DFT results

tetragonal Au1 Co2 Ti3 in P4/mmm by DFT-r2SCAN -> magnetic moment at the Co site 1.37 μB
cubic Ca12 In1 Ni6 in Im3̄ by DFT-r2SCAN -> magnetic moment at the Ni site 0.26 μB, magnetic moment at the In site 0.13 μB
tetragonal Au1 N1 Sc2 Y1 in P4/mmm by DFT-r2SCAN -> magnetic moment at the Y site 0.07 μB, magnetic moment at the Sc site 0.12 μB, magnetic moment at the Au site 0.06 μB
tetragonal Au1 Pt2 Rh1 in P4mm by DFT-r2SCAN -> magnetic moment at the Rh site 1.11 μB, magnetic moment at the Au site 0.06 μB